[optB88-vdW//rev-vdW-DF2] reaction Co(acac)2* → Co(CH3C(O)CHC(CH2)O)(acac)* + H* on Co/Si-terminated CoSi(100) precovered with 10.2 H per nm², 1.56 nm² cell, acac: acetylacetonate (remark: the same calculation in rev-vdW-DF2 missed its lab check on clean surfaces' barriers): reaction barrier measured from the adsorbed reactant = 1.49 eV, apparent activation energy relative to the gas-phase reactant = -0.27 eV, transition-state energy relative to that on the clean surface, both referenced to the gas phase = 2.05 eV
[optB88-vdW//rev-vdW-DF2] cyclo[C(O)CHCH₂CHCHCHCHCH]_ads → cyclo[C(O)CCH₂CHCHCHCHCH]_ads + H_ads at the rhodium (100) surface (remark: the same calculation in rev-vdW-DF2 missed its lab check): reaction barrier measured from the adsorbed reactant = 1.13 eV
[RPBE//rev-vdW-DF2] reaction Ir(EtCp)(cod)* → Ir(EtCp)* + cod* on Ir(111) precovered with 5.6 CO per nm², 1.61 nm² cell, cod: 1,5-cyclooctadiene (remark: the barrier may be too high, as the path starts above the reactants' lowest state; DFT didn't follow the whole path; the reactant is unbound in this method, so this means little): reaction barrier measured from the adsorbed reactant = 3.64 eV
[RPBE//rev-vdW-DF2] reaction Ru(Me-amd)2(CO)2* → Ru(Me-amd)(CO)2* + Me-amd* on Ru(10-15) precovered with 1.8 Me-amd per nm², 1.69 nm² cell, Me-amd: N,N'-dimethylacetamidinate (remark: the barrier may be far too high, as the path may not begin at the reactant's lowest pose; the reactant is unbound in this method, so this means little; the top lies below the separated reactants or products): reaction barrier measured from the adsorbed reactant = -0.07 eV
[RPBE//rev-vdW-DF2] MoO₂Cl₂(ads) → MoO₂Cl(ads) + Cl(ads) on Mo(321) at a CO precoverage of 7.2 nm⁻², 1.11 nm² cell (remark: the layer rearranges into a higher form than its reference, and a lower one may exist; it may split as it lands; the barrier may be too high, as the path starts above the reactants' lowest state; the surface itself rearranges): reaction barrier measured from the adsorbed reactant = 1.06 eV
[RPBE//rev-vdW-DF2] decomposition of Al(C₂H₅)(CH₃)* to Al(CH₃)* + C₂H₅* on D0₂₃-structured (I4/mmm) ZrAl₃(110) with Al termination: reaction barrier measured from the adsorbed reactant = 0.03 eV
[r²SCAN+rVV10//rev-vdW-DF2] reaction AlH2(EtCp)* → AlH(EtCp)* + H* on Al-terminated NiAl(100) (remark: the same calculation in rev-vdW-DF2 missed its lab check; an adsorbate's ring lies on the surface, and has nearly left its metal): reaction barrier measured from the adsorbed reactant = 0.73 eV
[rev-vdW-DF2] the reaction AlH(CH3)2* → Al(CH3)2* + H* on Al/Ru-terminated RuAl(110) (remark: this method missed its lab check; it probably has a faster way to split): reaction barrier measured from the adsorbed reactant = 0.30 eV, apparent activation energy relative to the gas-phase reactant = -2.51 eV
[rev-vdW-DF2] adsorbed Al(CH₃)Cl → adsorbed Al(CH₃) + adsorbed Cl on θ-CuAl₂(101) with Al/Cu termination (remark: this method missed its lab check): reaction barrier measured from the adsorbed reactant = 0.27 eV
[RPBE//rev-vdW-DF2] decomposition of adsorbed SiHBr₃ to adsorbed SiHBr₂ and adsorbed Br on silicon-terminated HfSi(210) (indexed with b < c < a) (remark: the barrier may be too low, as DFT didn't follow the whole path; it probably has a faster way to split): reaction barrier measured from the adsorbed reactant = 0.03 eV, apparent activation energy relative to the gas-phase reactant = -0.74 eV
[r²SCAN+rVV10//rev-vdW-DF2] the reaction Co(acac)3* → Co(CH3C(O)CHC(CH2)O)(acac)2* + H* on Si-terminated CoSi2(111) precovered with 4.0 I per nm², 1.49 nm² cell, acac: acetylacetonate (remark: the same calculation in rev-vdW-DF2 missed its lab check on clean surfaces' barriers): reaction barrier measured from the adsorbed reactant = 1.62 eV, apparent activation energy relative to the gas-phase reactant = 0.49 eV
[rev-vdW-DF2] splitting of adsorbed SiBr₃Cl into adsorbed SiBr₃ and one chlorine adatom on the silicon-terminated (101̄1) plane of hexagonal MoSi₂ (remark: this method missed its lab check; the surface itself rearranges): reaction barrier measured from the adsorbed reactant = 0.83 eV, apparent activation energy relative to the gas-phase reactant = 0.31 eV
[RPBE//rev-vdW-DF2] reaction Sc(Me-amd)Cp2* → ScCp2* + Me-amd* on Al/Sc-terminated Al3Sc(111) precovered with 2.0 Me-amd per nm², 2.03 nm² cell, Me-amd: N,N'-dimethylacetamidinate (remark: the reactant is unbound in this method, so this means little): reaction barrier measured from the adsorbed reactant = 4.09 eV
[optB88-vdW//rev-vdW-DF2] reaction Ru(CO)4* → Ru(CO)3* + CO* on Ru/Si-terminated CsCl-type RuSi(110) precovered with 16.5 Ru per nm², 0.97 nm² cell (remark: the same calculation in rev-vdW-DF2 missed its lab check on clean surfaces' barriers; the program warned about an electronic state; an adsorbed state may be short-lived; it may split as it lands; the top lies below the separated reactants or products): reaction barrier measured from the adsorbed reactant = -0.03 eV
[r²SCAN+rVV10//rev-vdW-DF2] loss of one H atom from adsorbed COH to the surface, forming CO* and H*, on Al-terminated Ni₂Al₃(101̄1) (remark: the same calculation in rev-vdW-DF2 missed its lab check): reaction barrier measured from the adsorbed reactant = 1.28 eV
[rev-vdW-DF2] reaction Si2H6* → 2 SiH3* on Si-terminated tetragonal WSi2(112) precovered with 14.5 Si per nm², 1.24 nm² cell (remark: this method missed its lab check on clean surfaces' barriers; the surface itself rearranges; the layer rearranges into a lower form than its reference; an adsorbed state may be short-lived; the search may have missed a lower arrangement of the layer): reaction barrier measured from the adsorbed reactant = 1.01 eV